crystal  symmetry  system  functional  remark  result
NbVMo3  Cmcm  (110) surface, 8.5 Å film  r2SCAN+rVV10  -  surface energy 3.39 J/m²
ordered Hf0.8Zr0.2SSe  P3m1  P replacing Se (P_Se) (site 4 of 5), site fraction 1/15  rVV10  doubtful  net spin moment of the cell 0.163 μB; largest spin moment on one atom 0.031 μB
K4AuCuAs2  C2/m  Cd replacing Au (Cd_Au), site fraction 1/4  HSE06 hybrid DFT  -  calculated widest gap near the Fermi level 1.475 eV; calculated gap between filled and empty levels 0.000 eV
LaCuIn2 (1 1 0) surface  Cmcm  8.3-Å-thick slab  r2SCAN meta-GGA  -  surface energy 1.03 J/m²
CrMnIrSi  F-43m  -  r2SCAN meta-GGA  doubtful: it includes the strain energy of another functional's geometry  energy of formation -0.46 eV per atom
Ti4FeRh  P4/mmm  -  SOGGA11  -  volume 15.4 Å³ per atom
Cd4Zn2Se5Te  Cm  neutral vacant Zn site (Va_Zn) (next to 3 Se and 1 Te), 36-atom supercell  DD-RSH-CAM  -  calculated widest gap near the Fermi level 1.300 eV; net spin moment of the cell 2 μB; largest spin moment on one atom 0.510 μB
NiAs-type AlP  P63/mmc  Sb substituting for Al, 1 in 18  r2SCAN meta-GGA  -  density of states within about 0.4 eV of the Fermi level 0.099 states/eV per atom
Ga2TeS  P63mc  sheet, 1 layer  rSCAN  doubtful  electron affinity 3.75 eV
GaAl5PAs5  Pmm2  Si replacing P (Si_P), site fraction 1/4  PET-MAD-S 1.6 (machine-learned potential)  -  substitution energy 1.93 eV
Fr2NaAlCl6 (1 1 0) surface  Fm-3m  7.3-Å-thick slab  HSE06 hybrid DFT  -  calculated band gap 5.14 eV
ordered In0.2Al0.8N (1 0 0) surface  I-4  3.5-Å-thick slab  DFT-LDA  -  electron affinity 5.55 eV
CaZnO2  Pnma  Ag substituting for Ca, 1 in 8  r2SCAN+rVV10  -  substitution energy 7.04 eV
SnSe3 (1 0 0) surface  P21/m  16.8-Å-thick slab  DFT-LDA  -  electron affinity 4.70 eV
NpAu2Si2  I4/mmm  neutral Au antisite on the Si site (Au_Si), 25-atom supercell  PBEsol+D3(BJ)-ATM  -  density of states within about 0.4 eV of the Fermi level 1.514 states/eV per atom; spin polarisation near the Fermi level 78.57 %; net spin moment of the cell 19.65 μB; largest spin moment on one atom 3.638 μB
IrGeSe  -  (001) film, about 14 Å thick (on the ordered crystal's own axes)  HSE06 hybrid DFT  -  calculated band gap 0.00 eV
In2HfCl2Br4  C2/m  -  r2SCAN meta-GGA  -  volume 31.4 Å³ per atom
PtAu  P4/nmm  (001) surface, 8.1 Å film  WC  doubtful: it includes the strain energy of another functional's geometry  surface energy 1.57 J/m²
Ca2Au3Zn6  P31m  neutral vacant Au site (Va_Au), 33-atom supercell, elemental reference states  SOGGA  doubtful: it includes the strain energy of another functional's geometry  defect formation energy 1.51 eV
NiPt5Al2  I4/mmm  -  PET-OMat-S (machine-learned potential)  -  energy of formation -0.67 eV per atom
IrPt2Sn4 (10-11) surface  R-3m  10.9-Å-thick slab  HSE06 hybrid DFT  doubtful: it includes the strain energy of another functional's geometry  surface energy 0.95 J/m²
Mg2RuPt9  P4/mmm  Au replacing Pt (Au_Pt) (site 3 of 4), site fraction 1/18  DFT (PBEsol)  -  substitution energy 0.31 eV
LaAuAs  P3m1  neutral vacant La site (Va_La), 27-atom supercell, elemental reference states  DFT (PBEsol)  -  defect formation energy 3.21 eV
Cr4ZnC2P (11-20) surface  P-6m2  4.3-Å-thick slab  r2SCAN meta-GGA  -  net moment 0.39 μB per atom